Formula & Case & Theory & Remark & Result \\
\hline
Bi_4 on Ru(0001) with 1 ML of H in fcc hollows & lowest-energy geometry found, no chemical reaction with the support & GGA-PBEsol & the same calculation in r2SCAN+rVV10 missed its lab check & E$_{b}$/n relative to isolated gas-phase atoms (positive = bound) 3.24 eV; reaction energy for dissociation into adsorbed fragments of 2 and 2 atoms -0.40 eV \\
Co_3 on clean monoclinic WO$_{3}$(001) & lowest-energy geometry found, no chemical reaction with the support & r2SCAN+rVV10 & this method missed its lab check; may include a change of the surface itself & E$_{b}$/n relative to isolated gas-phase atoms (positive = bound) 3.68 eV \\
2-atom Sn nanocluster on Mo(110) with O occupying threefold hollows in a (2×1) superstructure at 50% of a monolayer & lowest-energy geometry found, no chemical reaction with the support & GGA-PBEsol & the same calculation in r2SCAN+rVV10 missed its lab check; the program warned about an electronic state & E$_{b}$/n relative to isolated gas-phase atoms (positive = bound) 3.72 eV \\
5-atom Sn cluster on bare β-Si$_{3}$N$_{4}$(0001) & lowest-energy geometry found, no chemical reaction with the support & GGA-PBEsol & the same calculation in r2SCAN+rVV10 missed its lab check; the program warned about an electronic state; the surface is metastable, as it has a lower form & E$_{b}$/n relative to isolated gas-phase atoms (positive = bound) 4.53 eV \\
a 4-atom Mn cluster on Si(111), with one CH3 on each top Si atom & lowest form found, unreacted with the surface & rev-vdW-DF2 & the same calculation in r2SCAN+rVV10 missed its lab check; rests on an intact structure that is metastable against reacting with the surface; the program warned about an electronic state; its magnetic state differs between methods & E$_{b}$/n relative to isolated gas-phase atoms (positive = bound) 1.08 eV \\
Sn2 adsorbed on clean wurtzite ZnO(10$\bar{1}$0) & lowest-energy geometry found, no chemical reaction with the support & HSE06+D3(BJ)//r2SCAN+rVV10 & the same calculation in r2SCAN+rVV10 missed its lab check & E$_{b}$/n relative to isolated gas-phase atoms (positive = bound) 2.89 eV \\
a 3-atom Mn cluster on monolayer MoTe2 & lowest form found, unreacted with the surface & r2SCAN+rVV10 & this method missed its lab check; rests on an intact structure that is metastable against reacting with the surface; its magnetic state differs between methods & E$_{b}$/n relative to isolated gas-phase atoms (positive = bound) 1.42 eV \\
2-atom Nb cluster on the bare MgO(100) surface & lowest-energy geometry found, no chemical reaction with the support & GGA-PBEsol & the same calculation in r2SCAN+rVV10 missed its lab check; the program warned about an electronic state; a cluster changed between flat and heaped in this method; the heaped form may be barely stable, or a saddle & E$_{b}$/n relative to isolated gas-phase atoms (positive = bound) 4.02 eV \\